Calculations on Ba2RuIr3O12 (space group Cm) with r²SCAN yield a formation energy of -1.44 eV atom⁻¹.
With r²SCAN, we obtain for Pb4ZrSb3O13 (space group R3m) a formation energy of -1.79 eV atom⁻¹.